Simulation summary

Calculations on a surface Ir atom (bonded to 9 Ir, and to C of the adsorbate; 0.1 Å above the adsorbate-free surface's top heavy atom; one of 2 alike) beside the adsorbed product of the step Et* → CH2=CH2* + H* (earlier: Et is adsorbed alone) on adsorbate-free Ir (111) facet (adsorbate coverage of 0.98 per nm²) with r²SCAN ΔSCF on r²SCAN+rVV10 geometries (remark: the product may have lower forms) yield an Ir 4f7/2 core-level binding energy (CLBE, Fermi-level reference, aligned to one measured peak) of 60.44 eV, a XPS chemical shift of Ir 4f7/2 from the substrate component of -0.37 eV, an initial-state contribution to the Ir 4f7/2 core-level shift relative to the substrate peak of -0.47 eV and a relaxation contribution to the Ir 4f7/2 chemical shift with respect to the substrate peak of 0.10 eV.